crystal & symmetry & functional & remark & result \\
\hline
rhombohedral Cl$_{3}$Li$_{6}$N & R-3 & DFT-HSE06 & - & calculated least direct gap 3.84 eV \\
2H delafossite cuprous aluminate & - & DFT-HSE06 & - & calculated least direct gap 3.93 eV \\
GaPH2Cl2 & Imm2 & the Bethe-Salpeter equation (on r2SCAN's bands) & - & binding energy of the lowest singlet exciton by the Bethe-Salpeter equation 0.964 eV; height of the first bright exciton above the lowest singlet 0.000 meV; total oscillator strength of the first bright exciton 4.54 per nm³; best-polarised oscillator strength of the first bright exciton 13.6 per nm³; height of the lowest singlet exciton above the lowest triplet 240.9 meV \\
orthorhombic Sb$_{2}$Tc & Pnnm & DFT-r2SCAN & - & net moment 0.33 μB per atom \\
monoclinic Ba$_{8}$S$_{16}$SiTi$_{3}$ & Pm & an independent-particle absorption spectrum (r2SCAN, shifted to HSE06's gap) & - & birefringence at 589 nm 0.071; refractive index at 589 nm 2.44; calculated height of the onset of absorption above the band gap 0.12 eV \\
Na6ZrO5 & I4mm & DFT-r2SCAN & without LO-TO splitting & top optical phonon 646 cm⁻¹ \\
tetragonal IPTe$_{2}$Zn$_{4}$ & I-4 & DFT-r2SCAN & - & electronic permittivity by r2SCAN 7.29 \\
Ba5Nb4O15 & P-3m1 & DFT-r2SCAN & without LO-TO splitting & top optical phonon 849 cm⁻¹ \\